First-principles data

Calculations on interstitial Mo in monoclinic HfO2 in P21/c (net spin 0 μB at charge 0 and 1 μB at charge -1, in a metastable form at charge 0) with HSE06 (remark: a lower electronic state was found; the carrier changes its orbital on the way; such barriers missed their lab check, and real ones can be far lower) yield a Marcus activation energy for electron capture by the defect in charge state 0 of 0.01 eV.